{"compound": "Mo2S3Te", "space_group": "P2/m", "system": "neutral Te interstitial, 24-atom cell, from the pure elements", "method": "SCAN+rVV10", "remark": "doubtful: it includes the strain energy of another functional's geometry", "formation enthalpy [eV]": 2.49}
{"compound": "(010)-oriented Yb2OS2 surface", "space_group": "P2_1/c, no. 14", "system": "6.7 Å film", "method": "HSE", "remark": "4f levels left out", "computed Eg (direct) [eV]": 3.377}
{"compound": "(11-20)-oriented Mo3MnGa2C2 surface", "space_group": "P3m1, no. 156", "system": "7.5 Å film", "method": "SOGGA", "remark": "doubtful: it includes the strain energy of another functional's geometry", "surface energy σ [J m⁻²]": 2.87}
{"compound": "Pb2CdS2Se", "space_group": "I4/mmm, no. 139", "method": "GGA-PBEsol", "compression modulus [GPa]": 60}
{"compound": "(010)-oriented Cr4N surface", "space_group": "Fdd2, no. 43", "system": "6.9 Å film", "method": "EV93", "DOS near EF (about ±0.2 eV) [states/eV per atom]": 0.967}
{"compound": "ordered Sn0.2Ge0.6Si0.2", "space_group": "Cm, no. 8", "system": "neutral Ge vacancy (V_{Ge}) (next to 3 Si and 1 Sn), 30-atom cell", "method": "GGA-PBEsol", "remark": "doubtful: it relaxed to a cell whose proportions differ from the given one's by over 8%", "DOS near EF (about ±0.4 eV) [states/eV per atom]": 0.249}
{"compound": "BaAuSn", "system": "thin (11-20)-oriented layer, about 12 Å thick, with Ge for the outermost Sn", "method": "GGA-PBEsol", "⟨dNN⟩ [Å]": 2.876, "thickness excluding van der Waals radii [Å]": 9.626, "distance from a substituted site to the nearest host atom in the film [Å]": 2.532}
{"compound": "Cu4Sn3Pb5", "space_group": "P-43m, no. 215", "method": "r2SCAN+SOC", "computed band gap [eV]": 0.00}
{"compound": "Pt9CuZn2", "space_group": "P4/mmm, no. 123", "method": "r2SCAN+SOC", "DOS near EF (about ±0.4 eV) [states/eV per atom]": 0.744}
{"compound": "Hf3PtCu2Zn3", "space_group": "P31m", "system": "neutral Cu-on-Hf antisite, 27-atom cell, from the pure elements", "method": "r²SCAN", "formation enthalpy [eV]": 1.84}
{"compound": "LaPdCuSn2", "space_group": "Cmme, no. 67", "method": "GGA-PBEsol", "DOS near EF (about ±0.4 eV) [states/eV per atom]": 0.450}
{"compound": "LaScGeO5", "space_group": "C2/c, no. 15", "method": "GGA-PBEsol", "ε(0)": 24.3}
{"compound": "HfTi5C3N3", "space_group": "P4mm, no. 99", "method": "TM", "DOS near EF (about ±0.4 eV) [states/eV per atom]": 0.321}
{"compound": "Na2ScSbSe4", "space_group": "P2/m", "method": "r²SCAN", "cell parameter a [Å]": 7.046, "b-axis length [Å]": 4.020, "c [Å]": 7.282}
{"compound": "(100)-oriented PtAg2 surface", "space_group": "P2/m, no. 10", "system": "20.8 Å film", "method": "GGA-PBEsol", "surface energy σ [J m⁻²]": 1.20}
{"compound": "Ta2GaC MAX phase", "space_group": "P63/mmc", "method": "OFR2", "DOS near EF (about ±0.4 eV) [states/eV per atom]": 0.358}